{"compound": "K2Eu2OS2", "space_group": "I4/mmm", "method": "PBE", "calculated density [g/cm3]": 4.14, "decomposition energy (negative if stable) [meV per atom]": 83, "cohesive energy Ec [eV atom⁻¹]": 3.92, "total density of states (TDOS) at EF [per eV per atom]": 0.14}
{"compound": "Li5Ni3N3", "space_group": "P-62m", "method": "r2SCAN", "formation energy from the elements [eV atom⁻¹]": -0.4}
{"compound": "K3AlH6", "space_group": "P21/c", "method": "HSE06", "theoretical band-gap energy [eV]": 4.0}
{"compound": "MnCr2Te2Se2", "space_group": "R3m", "method": "r2SCAN", "maximum local magnetic moment [Bohr magnetons]": 4.31, "magnetization [T]": 0.75, "energy of the lowest non-ferromagnetic order relative to the ferromagnetic state [meV per magnetic atom]": 7}
{"compound": "TaVRe2", "space_group": "Fm-3m", "method": "r2SCAN", "bulk modulus [GPa]": 295}
{"compound": "LiRuF4", "space_group": "I41md", "method": "r2SCAN", "formation energy from the elements [eV atom⁻¹]": -2.3}
{"compound": "MoTc2Ga2Ge4", "space_group": "I4/mmm", "system": "without spin polarization", "method": "r2SCAN", "formation energy from the elements [eV atom⁻¹]": -0.2}
{"compound": "NiCrO3", "space_group": "R-3", "method": "r2SCAN", "volume [Å^3/atom]": 9}
{"compound": "Na2La2SnSe5", "space_group": "C2/m", "system": "ion: Na, by: vacancy, directions: 1", "method": "r2SCAN+rVV10 (on a learned potential's structures, which DFT didn't relax again where its forces were small, with any size correction from that potential's own relaxations)", "Em(V_Na) [eV]": 0.99}
{"compound": "MnNi6BeTe", "space_group": "Amm2", "method": "r2SCAN+rVV10", "remark": "the magnetic order is undecided", "magnetic moment [Bohr magnetons per atom]": 0.7}
{"compound": "Cs2(N3)Br", "space_group": "P4/mbm", "method": "HSE06", "theoretical band-gap energy [eV]": 5.3}
{"compound": "PNH3Cl3", "space_group": "P21/m", "method": "r2SCAN+D4", "volume [Å^3/atom]": 16}
{"compound": "Ba2ZnPb", "space_group": "Fm-3m", "method": "r2SCAN+rVV10", "magnetic moment [Bohr magnetons per atom]": 0.0}
{"compound": "Ni2Al2O5", "space_group": "C2/m", "method": "r2SCAN+U", "formation energy from the elements [eV atom⁻¹]": -2.4}
{"compound": "Mg2Al2O5", "space_group": "Pna21", "method": "r2SCAN", "theoretical smallest direct gap [eV]": 4.56}
{"compound": "CuGeF7", "space_group": "Imma", "method": "r2SCAN", "theoretical smallest direct gap [eV]": 1.59}